Relaxed structures from a DFT study of interstitial O near the interface of amorphous HfO2 on amorphous In2O3

They can include metastable forms and reference structures, such as a clean host or a free molecule. Learned potentials proposed many of the starting structures, and made any amorphous part.

A periodic cell (Hf40In52O159, charge +1, net moment 1 μB), relaxed in r2SCAN:
251
Lattice="11 0 0 0 11 0 0 0 26.2338" pbc="T T T"
O 10.886 9.494 0.011
Hf 7.717 8.145 0.223
Hf 5.516 5.522 0.285
O 9.528 7.163 0.288
O 5.846 9.486 0.25
O 10.954 4.582 0.414
O 3.832 6.49 0.526
O 1.063 0.845 0.562
In 1.767 5.702 0.643
In 9.83 0.228 0.656
O 7.726 0.873 0.76
O 2.702 3.69 0.987
O 2.789 9.702 1.122
In 5.718 0.362 1.386
In 0.747 2.906 1.384
In 4.312 8.318 1.417
O 3.777 1.294 1.587
O 6.447 7.227 1.623
O 8.663 9.357 1.665
O 9.895 1.999 1.891
In 10.723 8.351 1.899
In 7.916 2.875 2.027
O 5.555 4.643 2.064
O 1.514 7.292 2.1
In 2.118 0.176 2.45
O 6.087 2.043 2.637
In 4.185 3.099 2.679
O 0.994 4.785 2.868
O 8.197 4.712 3.098
O 0.185 10.219 3.054
O 5.599 10.185 3.218
O 1.354 1.98 3.276
In 7.476 9.226 3.328
In 6.4 6.001 3.432
O 4.273 7.499 3.402
In 10.127 5.368 3.57
O 10.032 7.48 3.731
In 2.361 6.471 3.792
In 10.281 1.467 3.924
O 8.241 2.005 4.076
O 3.494 4.544 4.149
O 7.159 7.605 4.47
O 2.667 10.591 4.497
In 6.318 0.979 4.568
O 4.325 2.032 4.639
In 1.577 3.627 4.628
O 10.423 3.467 4.785
In 4.222 9.078 4.832
O 7.875 10.463 4.938
In 0.779 9.612 5.018
O 2.231 8.08 5.268
In 8.211 3.676 5.377
O 6.356 5.068 5.393
O 1.292 5.612 5.542
O 9.2 5.528 5.631
In 8.946 7.555 5.627
O 10.719 0.501 5.692
In 4.763 3.747 5.81
In 3.193 0.901 6.131
O 5.086 10.723 6.143
O 6.674 2.45 6.195
O 1.833 2.59 6.421
O 10.358 8.921 6.456
O 4.602 7.95 6.62
In 8.995 10.587 6.648
In 10.755 4.92 6.906
In 2.612 6.757 6.971
In 5.997 6.379 7.133
O 4.153 5.231 7.237
O 7.568 7.934 7.154
In 0.327 1.637 7.534
O 4.206 2.369 7.468
O 9.693 3.141 7.502
O 1.887 10.936 7.619
In 5.724 9.392 7.826
In 6.023 1.441 7.882
O 1.522 5.021 8.12
O 7.408 10.821 8.053
O 10.013 6.385 8.243
O 10.129 0.14 8.387
In 2.957 3.649 8.538
O 1.655 7.719 8.53
O 7.269 5.19 8.598
In 0.408 9.354 8.551
O 4.723 0 9.012
In 8.262 7.209 9.038
O 5.931 7.702 9.057
O 1.5 2.198 9.373
In 8.759 3.617 9.369
In 2.685 0.391 9.612
O 6.633 2.426 9.621
In 0.624 6.128 9.617
O 9.585 8.867 9.637
In 8.649 10.861 9.958
O 4.047 4.211 10.174
In 6.039 4.502 10.175
O 10.436 4.488 10.232
O 1.387 9.995 10.42
O 9.339 1.88 10.618
O 6.717 10.081 10.836
In 5.598 0.88 10.865
In 0.369 2.845 11.12
O 7.907 7.336 11.136
In 5.687 8.046 11.081
O 3.583 7.433 11.193
O 7.812 4.319 11.342
O 3.618 1.192 11.352
O 0.471 7.157 11.402
O 1.708 4.653 11.654
O 5.702 5.947 11.723
In 9.697 8.285 11.745
In 2.025 8.604 11.829
In 3.639 5.434 11.919
O 9.121 10.311 11.984
In 8.316 2.647 12.447
O 6.748 1.273 12.513
In 7.596 5.945 12.748
O 0.945 1.529 12.769
In 0.121 5.505 12.812
O 10.248 3.639 12.943
In 3.029 2.267 13.063
O 5.975 8.701 13.085
O 4.415 3.801 13.182
In 7.28 10.343 13.154
O 0.311 8.992 13.311
O 9.458 6.837 13.365
In 10.452 10.893 13.437
O 3.253 9.06 13.46
O 9.261 1.541 14.024
O 7.245 3.58 14.244
O 1.657 3.767 14.249
O 3.846 6.237 14.386
O 6.51 6.165 14.547
O 3.647 1.006 14.608
Hf 0.129 2.558 14.615
Hf 4.774 8.135 14.564
O 8.908 9.443 14.558
O 0.695 6.31 14.688
In 2.308 10.332 14.775
Hf 5.406 4.323 14.862
O 6.925 0.357 15.122
Hf 10.504 7.989 15.078
O 0.556 0.433 15.177
Hf 2.32 5.309 15.431
Hf 7.969 2.189 15.628
O 9.726 3.577 15.69
O 6.503 8.541 15.696
O 1.401 8.631 15.738
O 4.064 9.718 15.873
O 3.619 3.809 15.97
Hf 4.963 0.641 16.172
O 9.174 6.478 16.206
O 5.931 2.583 16.269
Hf 8.08 10.003 16.422
Hf 7.176 6.83 16.476
O 9.171 0.778 16.579
O 0.917 2.381 16.611
O 5.763 5.311 16.736
O 10.044 9.197 16.819
O 3.195 6.688 16.934
O 4.195 7.599 16.868
Hf 9.425 4.705 17.303
O 1.626 4.951 17.315
Hf 0.092 0.753 17.418
O 8.075 3.194 17.503
O 6.273 10.697 17.455
O 3.647 1.084 17.613
Hf 2.208 8.517 17.561
Hf 2.585 3.076 17.671
O 7.815 8.331 17.809
O 1.464 10.345 17.937
Hf 6.283 3.944 18.045
O 0.642 7.452 18.209
O 7.687 5.589 18.272
O 4.428 3.377 18.569
O 10.595 4.423 18.841
Hf 9.871 8.604 18.809
O 8.519 10.35 18.792
O 1.516 1.641 18.973
O 10.096 1.536 19.051
Hf 6.582 9.674 19.12
O 3.167 9.043 19.319
Hf 2.95 0.151 19.434
Hf 1.202 5.782 19.427
O 5.843 7.843 19.439
O 2.147 3.87 19.634
O 3.146 6.244 19.629
O 9.11 7.146 19.911
O 4.996 10.746 19.899
O 6.147 4.451 20.096
Hf 0.253 2.893 20.16
Hf 7.172 6.385 20.229
O 10.506 9.839 20.257
Hf 8.958 0.565 20.435
Hf 4.113 3.645 20.541
O 7.228 1.775 20.588
Hf 4.051 7.619 20.591
O 0.571 7.351 20.73
O 3.663 1.682 20.814
O 7.22 10.221 21.044
O 0.311 4.866 21.213
O 1.926 10.728 21.242
O 8.443 5.109 21.31
O 9.598 2.448 21.355
Hf 5.655 0.752 21.556
O 5.511 6.591 21.556
Hf 7.476 3.455 21.842
Hf 0.867 9.059 21.757
Hf 9.922 6.497 21.869
O 1.102 2.43 22.015
O 3.215 4.693 21.991
O 7.825 7.577 21.979
O 5.397 2.821 22.147
O 2.818 8.015 22.12
O 9.353 0.083 22.376
O 10.034 8.491 22.657
O 4.273 10.885 22.723
Hf 2.494 1.034 22.84
Hf 8.063 9.527 22.886
Hf 1.339 4.41 23.056
O 6.496 4.733 23.227
Hf 10.251 1.74 23.303
O 0.612 6.396 23.28
Hf 6.575 6.751 23.41
O 6.798 0.288 23.495
O 8.238 2.734 23.517
Hf 4.467 4.38 23.624
O 6.182 8.788 23.64
O 3.004 2.804 23.821
O 1.174 8.993 23.846
O 0.837 0.555 23.852
O 9.148 6.263 23.895
O 10.768 3.61 24.026
O 4.639 6.393 24.062
Hf 2.661 7.28 24.08
O 2.536 5.205 24.509
Hf 5.052 10.273 24.538
Hf 10.484 7.844 24.708
O 8.589 8.99 24.8
O 3.167 0.414 24.864
O 3.545 8.898 24.95
O 9.368 1.067 25.027
Hf 7.45 1.743 25.111
In 9.392 4.715 25.304
O 4.984 3.863 25.521
O 6.936 6.525 25.452
O 5.502 1.114 25.566
O 1.279 7.341 25.637
Hf 1.787 10.096 25.557
In 3.548 2.238 25.875
O 7.861 3.554 26.174

A periodic cell (Hf40In52O159, charge +2), relaxed in r2SCAN:
251
Lattice="11 0 0 0 11 0 0 0 26.2338" pbc="T T T"
O 7.779 3.757 0.034
O 10.899 9.481 0.035
O 9.547 7.1 0.246
Hf 7.732 8.164 0.202
Hf 5.716 5.381 0.332
O 5.903 9.469 0.252
O 0.061 4.569 0.402
In 1.917 5.663 0.48
O 4.011 6.386 0.543
In 9.857 0.239 0.628
O 1.113 0.782 0.599
O 7.753 0.909 0.782
O 2.741 3.65 1.018
O 2.835 9.56 1.214
In 5.753 0.323 1.407
In 0.785 2.884 1.418
In 4.45 8.232 1.414
O 3.791 1.228 1.61
O 8.713 9.34 1.649
O 6.58 7.195 1.685
O 9.934 1.986 1.902
In 10.733 8.296 1.9
In 7.936 2.858 2.064
O 5.623 4.561 2.137
O 1.47 7.082 2.095
In 2.166 0.112 2.493
O 6.117 1.976 2.68
In 4.211 3.028 2.7
O 0.963 4.7 2.924
O 0.257 10.117 3.076
O 8.22 4.665 3.181
O 5.65 10.081 3.196
O 1.387 1.923 3.306
In 7.534 9.106 3.309
O 4.328 7.399 3.405
In 6.41 5.961 3.493
In 10.136 5.342 3.651
O 9.979 7.445 3.726
In 2.424 6.382 3.803
In 10.307 1.392 3.919
O 8.284 1.946 4.089
O 3.497 4.474 4.16
O 2.725 10.49 4.507
In 6.364 0.878 4.565
O 4.323 1.964 4.636
O 7.137 7.571 4.558
In 1.602 3.55 4.683
O 10.456 3.399 4.794
In 4.304 8.992 4.84
O 7.968 10.384 4.881
In 0.837 9.532 5.05
O 2.275 7.981 5.267
In 8.24 3.608 5.409
O 6.381 5.001 5.426
O 1.288 5.536 5.557
O 10.767 0.417 5.679
O 9.235 5.47 5.706
In 8.934 7.497 5.673
In 4.803 3.657 5.81
In 3.24 0.802 6.125
O 5.166 10.658 6.112
O 6.687 2.38 6.166
O 1.855 2.511 6.469
O 10.396 8.82 6.474
O 4.642 7.882 6.625
In 9.044 10.518 6.619
In 10.774 4.824 6.983
In 2.639 6.675 6.988
O 4.154 5.127 7.229
In 5.992 6.279 7.163
O 7.589 7.825 7.261
O 4.239 2.267 7.445
O 9.668 3.005 7.422
In 0.347 1.509 7.538
O 1.9 10.807 7.555
In 6.037 1.296 7.804
In 5.81 9.26 7.901
O 7.461 10.742 7.975
O 1.552 4.939 8.127
O 10.128 6.346 8.308
O 10.17 0 8.392
In 2.94 3.506 8.478
O 7.297 5.056 8.569
O 1.744 7.6 8.615
In 0.393 9.168 8.567
O 4.715 10.876 8.903
In 8.319 7.024 9.083
O 5.776 7.478 9.057
In 8.681 3.365 9.299
O 1.518 2.061 9.372
In 2.687 0.227 9.532
O 6.654 2.279 9.56
In 0.729 5.971 9.731
O 9.596 8.739 9.687
O 10.409 4.295 9.96
In 8.68 10.711 9.955
O 4.027 4.033 10.139
In 6.022 4.361 10.116
O 1.386 9.872 10.395
O 6.738 9.849 10.462
O 9.354 1.727 10.62
In 5.657 0.617 10.764
In 0.352 2.804 11.084
O 7.905 7.163 11.147
In 5.781 7.899 11.058
O 3.679 0.836 11.287
O 7.796 4.163 11.275
O 1.613 4.675 11.46
O 0.438 7.081 11.455
O 5.679 5.782 11.654
In 9.647 8.212 11.802
In 3.612 5.192 11.9
O 3.641 7.381 11.854
In 1.915 8.586 11.922
O 8.97 10.223 12.058
O 6.731 1.062 12.442
In 8.259 2.499 12.396
O 1.033 1.606 12.776
O 10.197 3.648 12.81
In 7.61 5.721 12.76
In 3.153 1.949 12.922
O 5.793 8.77 12.947
In 0.182 5.491 12.96
O 4.44 3.504 13.062
O 0.204 8.996 13.247
O 9.402 6.766 13.404
In 7.214 10.242 13.382
In 10.394 10.895 13.482
O 3.037 9.131 13.636
O 9.26 1.592 14.024
O 3.799 5.787 14.043
Hf 4.413 7.741 14.083
O 7.195 3.578 14.157
O 1.429 4.108 14.247
O 6.365 6.162 14.407
O 3.763 0.933 14.613
Hf 0.116 2.678 14.582
O 0.724 6.529 14.75
O 9.044 9.626 14.674
Hf 5.278 4.265 14.776
In 2.26 10.479 14.944
Hf 10.352 8.004 15.145
O 6.919 0.448 15.186
O 0.532 0.613 15.186
O 7.002 8.736 15.212
Hf 2.336 5.526 15.525
Hf 7.935 2.267 15.614
O 9.663 3.678 15.632
O 5.634 8.433 15.675
O 1.041 8.95 15.809
O 3.504 3.841 15.9
O 3.28 7.344 15.993
O 9.038 6.515 16.125
Hf 4.918 0.702 16.301
O 5.871 2.665 16.257
Hf 7.017 6.913 16.374
O 9.184 0.883 16.634
O 0.879 2.578 16.602
O 5.647 5.384 16.626
O 3.597 10.052 16.561
Hf 8.125 10.121 16.559
O 9.836 8.984 16.992
Hf 9.347 4.811 17.255
Hf 2.366 8.589 17.334
O 1.811 5.178 17.424
Hf 0.082 0.937 17.46
O 8.023 3.297 17.467
O 6.321 10.872 17.519
O 3.624 1.357 17.691
Hf 2.556 3.19 17.677
O 7.36 8.445 17.663
Hf 6.225 4.081 17.984
O 0.769 7.493 18.142
O 1.214 10.345 18.074
O 7.599 5.725 18.177
O 4.364 3.659 18.527
O 10.594 4.563 18.76
O 8.566 10.293 18.855
O 1.434 1.729 18.961
Hf 10.255 8.718 19.01
O 10.009 1.672 19.063
Hf 6.574 9.735 19.144
O 3.109 9.009 19.232
Hf 2.85 0.182 19.334
Hf 1.226 5.89 19.373
O 5.795 7.945 19.516
O 2.072 3.941 19.654
O 3.214 6.191 19.702
O 9.083 7.348 19.833
O 4.886 10.785 19.794
O 6.16 4.571 20.039
Hf 0.182 3.033 20.149
Hf 7.17 6.488 20.179
O 10.555 10.106 20.445
Hf 8.911 0.648 20.46
Hf 4.054 3.9 20.493
O 7.182 1.899 20.565
O 0.499 7.617 20.627
Hf 4.015 7.699 20.569
O 3.66 1.842 20.651
O 7.126 10.375 21.076
O 0.26 5.038 21.185
O 2.059 10.81 21.235
Hf 5.479 0.97 21.303
O 8.429 5.231 21.275
O 9.548 2.579 21.366
O 5.501 6.626 21.52
Hf 7.444 3.572 21.828
Hf 9.885 6.648 21.85
Hf 0.898 9.23 21.844
O 1.08 2.579 21.999
O 3.136 4.798 22.041
O 7.82 7.662 21.964
O 5.317 3.011 22.059
O 2.804 8.142 22.102
O 9.235 0.235 22.419
O 10.036 8.618 22.687
O 4.412 0.164 22.761
Hf 2.464 1.148 22.837
Hf 8.032 9.634 22.926
Hf 1.279 4.53 23.035
O 6.487 4.806 23.249
O 0.654 6.551 23.228
Hf 10.206 1.869 23.301
Hf 6.521 6.832 23.365
O 8.123 2.755 23.505
Hf 4.446 4.43 23.616
O 6.13 8.847 23.584
O 0.77 0.621 23.685
O 6.968 0.2 23.879
O 2.999 2.856 23.856
O 9.208 6.339 23.872
O 4.577 6.459 23.943
O 1.208 9.084 23.891
O 10.695 3.757 24.011
Hf 2.68 7.351 24.035
O 2.486 5.268 24.546
Hf 5.081 10.346 24.535
Hf 10.506 7.91 24.693
O 8.617 9.013 24.814
O 3.105 0.397 24.853
O 3.605 8.909 24.969
O 9.432 1.286 25.105
Hf 7.442 1.779 25.141
In 9.398 4.87 25.409
O 6.905 6.592 25.418
O 4.983 3.876 25.499
O 5.462 1.167 25.637
O 1.348 7.432 25.655
Hf 1.863 10.013 25.675
In 3.551 2.214 25.884

A periodic cell (Hf40In52O159, charge +2), relaxed in r2SCAN:
251
Lattice="11 0 0 0 11 0 0 0 26.2338" pbc="T T T"
O 10.871 9.496 0.022
Hf 7.703 8.161 0.23
O 5.843 9.477 0.243
Hf 5.544 5.501 0.313
O 9.509 7.146 0.266
O 10.959 4.583 0.446
O 3.857 6.472 0.532
In 9.816 0.236 0.627
O 1.072 0.83 0.566
O 7.724 0.88 0.74
In 1.776 5.705 0.65
O 2.717 3.688 0.989
O 2.799 9.682 1.135
In 5.733 0.348 1.384
In 0.767 2.899 1.39
In 4.332 8.304 1.42
O 3.791 1.281 1.587
O 6.489 7.22 1.658
O 8.677 9.353 1.666
O 9.917 1.985 1.874
In 10.727 8.352 1.914
In 7.941 2.862 2.029
O 5.582 4.627 2.086
O 1.512 7.287 2.118
In 2.144 0.162 2.462
O 6.111 2.028 2.632
In 4.206 3.078 2.683
O 1.042 4.779 2.884
O 8.233 4.685 3.125
O 0.212 10.203 3.084
O 5.64 10.149 3.203
O 1.384 1.962 3.275
In 7.506 9.162 3.335
O 4.287 7.469 3.391
In 6.446 5.972 3.453
In 10.168 5.344 3.584
O 10.006 7.453 3.723
In 2.384 6.444 3.799
In 10.317 1.412 3.9
O 8.283 1.951 4.053
O 3.526 4.513 4.162
In 6.369 0.934 4.535
O 7.161 7.579 4.532
O 2.717 10.544 4.48
O 4.359 1.993 4.622
In 1.607 3.598 4.64
O 10.457 3.429 4.749
In 4.271 9.035 4.822
O 7.935 10.411 4.925
In 0.84 9.583 5.038
O 2.273 8.039 5.298
In 8.283 3.625 5.365
O 6.409 5.029 5.399
O 1.323 5.572 5.564
In 8.977 7.518 5.643
O 10.776 0.469 5.685
O 9.25 5.49 5.677
In 4.817 3.704 5.788
In 3.25 0.854 6.099
O 6.719 2.421 6.15
O 5.155 10.684 6.108
O 1.881 2.543 6.429
O 10.406 8.874 6.464
O 4.674 7.899 6.586
In 9.066 10.564 6.625
In 10.803 4.862 6.954
In 2.664 6.7 6.988
In 6.043 6.325 7.121
O 4.21 5.17 7.239
O 7.62 7.865 7.235
O 4.268 2.3 7.436
O 9.701 3.042 7.422
In 0.387 1.56 7.524
O 1.941 10.829 7.555
In 6.086 1.361 7.795
In 5.811 9.325 7.785
O 7.488 10.776 8.002
O 1.593 4.95 8.126
O 10.229 6.462 8.21
O 10.225 0.043 8.394
In 3.01 3.556 8.486
In 0.446 9.187 8.546
O 7.34 5.178 8.595
O 1.819 7.641 8.635
O 4.8 10.931 8.927
In 8.45 7.079 9.02
O 5.789 7.62 9.054
In 8.708 3.428 9.281
O 1.587 2.092 9.363
In 2.735 0.228 9.516
O 6.689 2.423 9.525
In 0.738 5.996 9.691
O 9.656 8.799 9.703
O 10.405 4.354 9.978
In 8.766 10.779 9.955
O 4.133 4.14 10.127
In 6.094 4.569 10.179
O 1.424 9.895 10.43
O 9.374 1.779 10.632
In 5.697 0.832 10.737
O 6.869 10.085 10.676
In 0.372 2.852 11.031
In 6.037 8.077 10.991
O 8.003 7.196 11.113
O 3.712 0.83 11.277
O 7.815 4.269 11.322
O 0.482 7.066 11.438
O 1.637 4.629 11.468
In 9.731 8.222 11.811
In 3.614 5.105 11.929
O 5.714 5.97 11.883
O 3.556 7.238 11.866
In 1.957 8.56 11.928
O 9.088 10.258 12.098
In 8.345 2.608 12.416
O 6.71 1.307 12.464
O 1.007 1.58 12.707
In 7.696 5.792 12.826
In 3.109 1.818 12.949
O 10.243 3.639 12.858
O 5.871 8.924 12.888
O 4.396 3.387 13.004
In 0.254 5.466 12.95
In 7.242 10.438 13.189
O 0.262 8.977 13.27
In 10.623 10.981 13.293
O 9.533 6.719 13.393
Hf 4.642 7.569 13.704
O 3.152 8.97 13.657
O 9.276 1.571 14.027
O 7.196 3.668 14.226
O 3.927 5.646 14.171
O 1.481 4.015 14.253
O 6.626 6.774 14.364
O 3.78 0.839 14.631
Hf 0.115 2.639 14.624
O 8.373 8.906 14.648
Hf 5.175 3.945 14.802
O 0.781 6.442 14.813
O 9.433 9.927 14.869
In 2.325 10.293 14.96
O 0.635 0.571 15.134
O 6.997 0.282 15.163
Hf 10.397 7.931 15.185
Hf 2.37 5.39 15.536
Hf 7.962 2.216 15.614
O 9.663 3.629 15.679
O 4.704 7.585 15.803
O 3.473 3.647 15.925
O 1.134 8.821 15.861
O 5.87 2.514 16.218
O 8.985 6.438 16.157
Hf 6.92 6.851 16.329
Hf 4.885 0.589 16.374
O 5.751 5.167 16.426
O 3.498 7.088 16.455
O 0.878 2.528 16.631
O 3.682 9.918 16.603
Hf 8.184 10.138 16.599
O 9.229 0.912 16.672
O 9.76 8.828 17.027
O 6.937 8.606 17.221
Hf 9.298 4.774 17.284
O 1.839 5.096 17.427
Hf 0.123 0.889 17.49
O 7.99 3.233 17.485
Hf 2.331 8.593 17.472
O 6.399 0.073 17.596
O 3.6 1.26 17.74
Hf 2.535 3.108 17.747
Hf 6.215 4.013 17.985
O 1.247 10.311 18.117
O 7.478 5.7 18.176
O 0.77 7.421 18.165
O 4.366 3.58 18.547
O 10.589 4.506 18.751
O 8.517 10.156 18.797
O 1.443 1.695 19.001
Hf 10.21 8.612 19.011
O 10.029 1.582 19.079
Hf 6.49 9.723 19.089
O 3.105 9.045 19.341
Hf 1.235 5.825 19.399
Hf 2.875 0.159 19.468
O 5.816 7.889 19.464
O 2.1 3.893 19.693
O 3.174 6.258 19.661
O 8.981 7.291 19.776
O 4.924 10.745 19.91
O 6.148 4.472 20.076
Hf 0.171 2.982 20.176
Hf 7.114 6.427 20.224
Hf 8.915 0.555 20.445
O 10.492 10.008 20.431
Hf 4.094 3.71 20.547
O 7.19 1.798 20.594
O 0.426 7.524 20.627
Hf 4.025 7.67 20.612
O 3.646 1.733 20.786
O 7.178 10.242 21.018
O 0.261 4.962 21.187
O 8.439 5.16 21.252
O 1.932 10.771 21.272
O 9.539 2.506 21.358
Hf 5.616 0.796 21.55
O 5.486 6.62 21.557
Hf 7.46 3.496 21.816
Hf 0.861 9.137 21.847
Hf 9.866 6.567 21.873
O 1.058 2.502 22.008
O 3.19 4.732 22.002
O 7.817 7.594 21.981
O 5.368 2.868 22.143
O 2.752 8.043 22.119
O 9.243 0.172 22.408
O 10.001 8.554 22.69
O 4.236 10.938 22.729
Hf 2.462 1.099 22.855
Hf 8.017 9.572 22.893
Hf 1.302 4.472 23.042
O 6.479 4.778 23.203
O 0.604 6.478 23.221
Hf 10.209 1.807 23.3
Hf 6.54 6.786 23.413
O 6.753 0.32 23.493
O 8.191 2.778 23.513
Hf 4.448 4.411 23.626
O 6.143 8.824 23.61
O 0.788 0.59 23.802
O 2.991 2.841 23.833
O 9.152 6.291 23.887
O 1.16 9.033 23.893
O 10.734 3.681 24.02
O 4.602 6.427 24.035
Hf 2.638 7.305 24.09
O 2.497 5.235 24.509
Hf 5.026 10.305 24.529
Hf 10.46 7.881 24.721
O 8.554 9.023 24.809
O 3.13 0.44 24.867
O 9.354 1.137 25.031
O 3.534 8.918 24.955
Hf 7.426 1.79 25.109
In 9.389 4.779 25.352
O 6.907 6.553 25.449
O 4.992 3.877 25.511
O 5.486 1.126 25.574
O 1.254 7.335 25.641
Hf 1.791 10.11 25.604
In 3.556 2.25 25.881
O 7.842 3.6 26.193

A periodic cell (Hf40In52O159, charge +2), relaxed in r2SCAN:
251
Lattice="11 0 0 0 11 0 0 0 26.2338" pbc="T T T"
O 10.883 9.492 0.01
Hf 7.712 8.145 0.238
O 5.842 9.477 0.245
Hf 5.546 5.521 0.322
O 9.52 7.155 0.272
O 10.98 4.566 0.409
O 3.852 6.482 0.511
In 9.83 0.235 0.643
O 1.066 0.84 0.555
O 7.735 0.867 0.74
In 1.78 5.699 0.654
O 2.72 3.689 0.987
O 2.797 9.704 1.117
In 5.732 0.356 1.387
In 0.762 2.901 1.393
In 4.309 8.308 1.425
O 3.787 1.29 1.589
O 6.46 7.203 1.625
O 8.665 9.344 1.677
O 9.901 1.991 1.892
In 10.725 8.352 1.917
In 7.932 2.89 2.04
O 5.568 4.631 2.089
O 1.525 7.301 2.092
In 2.131 0.172 2.461
O 6.108 2.036 2.628
In 4.196 3.089 2.693
O 1.021 4.794 2.872
O 8.252 4.767 2.973
O 0.198 10.215 3.058
O 5.617 10.187 3.221
O 1.368 1.978 3.275
In 7.482 9.216 3.348
In 6.489 5.954 3.443
O 4.256 7.516 3.4
In 10.143 5.351 3.582
In 2.362 6.475 3.799
O 10.056 7.474 3.752
In 10.286 1.461 3.921
O 8.25 2.044 4.096
O 3.51 4.531 4.165
O 7.169 7.589 4.481
O 2.677 10.581 4.495
In 6.336 0.981 4.565
O 4.351 2.015 4.644
In 1.593 3.626 4.635
O 10.449 3.456 4.777
In 4.225 9.066 4.847
O 7.886 10.472 4.943
In 0.785 9.607 5.028
O 2.234 8.076 5.29
O 6.408 5.019 5.407
In 8.282 3.602 5.529
O 9.211 5.504 5.632
O 1.302 5.608 5.552
In 8.962 7.533 5.64
O 10.707 0.486 5.689
In 4.787 3.728 5.819
In 3.201 0.887 6.127
O 6.685 2.398 6.23
O 5.096 10.698 6.163
O 1.836 2.571 6.419
O 10.364 8.91 6.47
O 4.61 7.917 6.627
In 8.986 10.565 6.665
In 10.768 4.934 6.929
In 2.624 6.743 6.989
In 6.014 6.35 7.129
O 4.171 5.206 7.245
O 7.575 7.911 7.159
O 9.639 3.132 7.443
In 0.328 1.613 7.513
O 4.205 2.341 7.475
O 1.886 10.906 7.593
In 5.719 9.347 7.841
In 6.006 1.383 7.89
O 1.533 5 8.121
O 7.411 10.773 8.112
O 10.033 6.405 8.258
O 10.131 0.127 8.383
In 2.963 3.625 8.54
In 0.393 9.305 8.536
O 7.272 5.16 8.604
O 1.669 7.687 8.568
O 4.724 10.958 9.027
In 8.258 7.187 9.054
O 5.953 7.674 9.085
In 8.711 3.557 9.346
O 1.492 2.174 9.355
In 2.672 0.361 9.58
O 6.624 2.403 9.616
In 0.637 6.068 9.65
O 9.571 8.858 9.654
In 8.665 10.834 9.969
O 10.414 4.409 10.137
O 4.027 4.209 10.189
In 6.019 4.489 10.175
O 1.346 9.998 10.392
O 9.329 1.839 10.614
In 5.574 0.865 10.87
O 6.628 10.02 10.958
In 0.363 2.832 11.096
In 5.687 8.04 11.125
O 7.905 7.332 11.16
O 3.596 7.483 11.242
O 3.591 1.174 11.32
O 7.79 4.285 11.354
O 0.448 7.118 11.416
O 1.675 4.679 11.587
O 5.693 5.945 11.71
In 9.695 8.271 11.764
In 1.975 8.608 11.789
In 3.62 5.453 11.937
O 9.076 10.299 12.007
In 8.329 2.603 12.431
O 6.724 1.274 12.51
In 7.586 5.917 12.728
O 0.953 1.526 12.774
O 10.245 3.637 12.922
In 0.157 5.494 12.868
In 3.021 2.248 13.021
O 4.422 3.757 13.145
In 7.241 10.332 13.149
O 6.01 8.612 13.295
O 0.292 8.971 13.257
O 9.439 6.806 13.391
O 3.189 9.157 13.427
In 10.435 10.857 13.468
O 9.292 1.525 14.028
O 3.628 6.301 14.113
O 1.654 3.828 14.207
O 7.287 3.44 14.253
O 6.425 5.962 14.509
Hf 4.531 8.1 14.51
O 3.708 0.988 14.56
Hf 0.149 2.588 14.591
O 9.025 9.474 14.615
In 2.256 10.411 14.738
Hf 5.435 4.057 14.842
O 0.648 6.263 14.795
O 7.002 0.274 15.109
Hf 10.43 7.922 15.113
O 0.556 0.498 15.206
Hf 2.364 5.351 15.442
Hf 8.001 2.11 15.628
O 9.726 3.532 15.702
O 1.248 8.749 15.713
O 6.715 8.573 15.791
O 3.598 3.763 15.922
O 3.862 9.648 16.004
Hf 4.935 0.576 16.178
O 5.931 2.432 16.237
O 8.991 6.342 16.167
Hf 6.958 6.531 16.392
O 4.774 7.34 16.447
Hf 8.214 10.048 16.478
O 9.278 0.742 16.621
O 0.982 2.465 16.594
O 5.75 4.968 16.715
O 3.44 6.828 16.732
O 9.832 8.809 16.942
Hf 9.379 4.67 17.291
O 6.984 8.404 17.268
Hf 0.194 0.843 17.446
O 1.771 5.009 17.36
Hf 2.372 8.582 17.372
O 8.097 3.098 17.52
O 6.348 10.86 17.471
O 3.585 1.02 17.569
Hf 2.63 3.102 17.658
O 1.317 10.264 18.042
Hf 6.328 3.781 18.147
O 0.872 7.435 18.116
O 7.595 5.543 18.255
O 4.463 3.236 18.6
O 10.637 4.455 18.777
O 8.519 10.09 18.762
O 10.096 1.537 19.04
O 1.531 1.662 18.969
Hf 10.246 8.586 18.971
Hf 6.502 9.766 19.124
O 3.304 9.071 19.168
Hf 1.295 5.79 19.34
Hf 2.944 0.159 19.452
O 5.932 7.907 19.463
O 2.177 3.875 19.627
O 3.22 6.236 19.653
O 9.02 7.275 19.749
O 4.988 10.825 19.928
Hf 0.244 2.937 20.148
O 6.132 4.452 20.13
Hf 7.163 6.406 20.233
Hf 8.969 0.536 20.419
O 10.526 9.984 20.38
O 7.22 1.811 20.536
Hf 4.109 3.646 20.555
O 0.458 7.508 20.57
Hf 4.069 7.671 20.562
O 3.63 1.699 20.859
O 7.224 10.263 21.026
O 0.331 4.934 21.156
O 8.492 5.131 21.241
O 1.972 10.71 21.234
O 9.593 2.461 21.325
O 5.505 6.644 21.529
Hf 5.679 0.795 21.611
Hf 7.497 3.483 21.816
Hf 0.889 9.104 21.827
Hf 9.923 6.537 21.854
O 1.103 2.474 21.988
O 3.222 4.703 21.989
O 7.851 7.562 21.975
O 2.787 8.04 22.062
O 5.411 2.829 22.167
O 9.289 0.143 22.383
O 10.026 8.53 22.666
O 4.272 10.903 22.726
Hf 2.508 1.074 22.832
Hf 8.059 9.551 22.887
Hf 1.341 4.448 23.016
O 6.5 4.782 23.168
O 0.664 6.473 23.162
Hf 10.246 1.779 23.289
Hf 6.539 6.791 23.404
O 6.788 0.313 23.49
O 8.225 2.754 23.498
Hf 4.47 4.402 23.626
O 6.168 8.826 23.593
O 0.823 0.563 23.781
O 3.018 2.821 23.82
O 9.223 6.27 23.881
O 1.181 9.013 23.873
O 10.762 3.661 23.985
O 4.612 6.428 24.007
Hf 2.646 7.291 24.062
O 2.526 5.222 24.484
Hf 5.04 10.285 24.544
Hf 10.474 7.869 24.718
O 8.565 9.001 24.799
O 3.155 0.436 24.859
O 3.538 8.909 24.938
O 9.382 1.114 25.022
Hf 7.454 1.774 25.115
In 9.409 4.744 25.328
O 6.925 6.541 25.428
O 5.007 3.886 25.51
O 5.504 1.123 25.567
O 1.258 7.299 25.611
Hf 1.795 10.119 25.582
In 3.569 2.253 25.88
O 7.864 3.574 26.169
